DFT results

rVV10 predicts that LaAuAl intermetallic in Imm2 has a density of states within about 0.4 eV of the Fermi energy of 0.661 states/eV per atom.
r2SCAN predicts that the magnesium nickel oxide Mg2NiO3 in Immm (remark: doubtful) has a conduction-band effective mass of 2.31 mₑ.
HSE06 predicts that rutile iridium dioxide (under uniaxial strain of +2% in the [100] direction) has a lowest ω_opt(Γ) (< 0 if imaginary) of 190.3 cm^-1.
r2SCAN gives the barium zirconium manganese oxide Ba2ZrMnO6 in Fm-3m (remark: not the ground state; doubtful) a mh* (harmonic average over directions) of 1.229 mₑ.